HSE06 gives InSbF6 (No. 12) (uniaxially strained by +3% along [100], zero transverse strain) a me* of 0.48 m_e.
PBEsol+DMFT gives Fe2Ga3 (No. 164) a largest lasting magnetic moment of any d shell in the paramagnetic regime of 1.132 Bohr magnetons, a largest instantaneous d-shell magnetic moment of 1.994 Bohr magnetons and a quasiparticle mass enhancement of 2.622.
LDA gives titanium diselenide (TiSe2) (No. 166) (biaxially strained by +1.6% in the (0001) plane) (remark: doubtful: the average over energy may be far from the value at the Fermi level itself, and can even change the other way) a DOS within ~0.2 eV of EF of 0.310 states/eV per atom.
r2SCAN predicts that La2Pd4Pt2Al (No. 12) (uniaxial strain ∥ [001]: +3.6%) has a maximum first-shell bond length around platinum of 2.531 Å and an average strain perpendicular to the loading direction of -1.105 %.
SevenNet-l3i5 (machine-learned potential) gives Cd2HgS3 (No. 139) a formation energy of -0.33 eV atom⁻¹.
PBEsol gives VRu3 (Pm-3m) a C44 of 200.3 GPa, a ν_VRH of 0.288, a longitudinal sound velocity vl (polycrystalline) of 6.789 km/s, a transverse sound velocity vt of the polycrystalline aggregate of 3.706 km/s and a θD from the mean sound velocity of 519.8 K.
r2SCAN-L gives HfZrSi2C4 (No. 156) a hole effective mass mh* harmonically averaged over directions of 2.167 m_e and a median optical excitation energy of 3.659 eV.
LDA predicts that Cs2NaP (No. 194) (remark: doubtful: it relaxed to a cell whose proportions differ from the given one's by over 8%) has a hole effective mass mh* harmonically averaged over directions of 2.123 m_e, a G_Hill of 9.37 GPa, an E_Hill of 23.70 GPa, a C11 of 34.64 GPa and a C12 of 14.18 GPa.